crystal & case & method & remark & magnitude of the electrostatic potential step across a lone SnSSe layer on this lattice [V] & change in the electrostatic potential step (vacuum above minus below) [mV] & switchable 2D polarization (half the magnitude of the change in the vertical dipole per area) [pC/m] & interlayer binding energy (in AbC AbC stacking) [meV/Å²] & sliding barrier (out of AbC AbC stacking) [meV per unit cell] & sliding barrier per area (out of AbC AbC stacking) [meV/Å²] \\
\hline
bilayer of SnSSe (S-Sn-Se from the bottom) sliding from AbC AbC to AbC BcA stacking & sites labeled bottom to top, uppercase for anions and lowercase for cations & r2SCAN+rVV10 & not checked against measurements & 0.301 & 49.2 & 0.218 & 15.90 & 22.73 & 1.880 \\